Computed values

## unsupported 3-cation-layer ZrO2 (110) slab cleaved from the cubic Fm-3m phase, clean surface, symmetry-constrained
r2SCAN+rVV10 results
remark: not checked against measurements; keeps its phase only while its symmetry is held
mean metal–ligand bond distance ⟨d⟩ in metal layer 1 numbered from the surface and averaged over the two faces: 2.136 angstrom
mean metal–ligand bond distance ⟨d⟩ in metal layer 2 numbered from the surface and averaged over the two faces: 2.210 angstrom

## a free-standing (001) film of 6 cation layers cut from monoclinic (P21/c) Hf0.5Zr0.5O2, Hf and Zr in alternate planes, with 1 × (3 O replaced by 2 N) on each face per 27 Å² cell
r2SCAN+rVV10 results
remark: not checked against measurements
mean cation–anion bond length in cation layer 1 (numbered from the higher-vacuum-level side): 2.083 angstrom
mean cation–anion bond length in cation layer 2 (numbered from the higher-vacuum-level side): 2.110 angstrom
mean cation–anion bond length in cation layer 3 (numbered from the higher-vacuum-level side): 2.137 angstrom
mean cation–anion bond length in cation layer 4 (numbered from the higher-vacuum-level side): 2.140 angstrom
mean cation–anion bond length in cation layer 5 (numbered from the higher-vacuum-level side): 2.129 angstrom
mean cation–anion bond length in cation layer 6 (numbered from the higher-vacuum-level side): 2.094 angstrom